monoclinic zirconium oxide (#14), copper-for-zirconium substitution
functional: r²SCAN, against HSE06's band edges
donor CTL below the CB minimum: 4.25 eV
acceptor ionization energy ΔE<sub>A</sub> from the valence band edge: 0.96 eV
distance of the deepest charge transition level from the closer band edge: 1.89 eV

Ba3Zn2Ga (C2/c), (131) surface
functional: r²SCAN
surface formation energy: 0.51 J/m²

Mg<sub>2</sub>ZnS<sub>3</sub> (#36), neutral vacant zinc site, zinc chemical potential at its upper limit
functional: r²SCAN
defect formation enthalpy ΔH<sub>f</sub>: 4.97 eV

FeRh<sub>4</sub>Ge<sub>2</sub> (#139)
functional: r²SCAN
mean atomic volume: 13.8 Å^3/atom